compound; symmetry; case; theory; result
Ta8Mo; I4/mmm; -; DFT (r2SCAN); formation enthalpy -0.04 eV/atom
Ag2CdSnTe4; I-4; -; DFT (r2SCAN); theoretical bandgap energy 0.34 eV
Mg4ZnSe5; R3m; -; G0W0 from r2SCAN, before the exciton; theoretical G₀W₀ quasiparticle gap (excitonic effects neglected) 3.60 eV
BaGa2I6; R3; wavelength: 400, thickness: 2000, diameter: 80, bias: 5, gap: HSE06, bands: semilocal; HSE06, with r2SCAN's spin-orbit correction; theoretical band gap energy Eg of the photodiode material 3.35 eV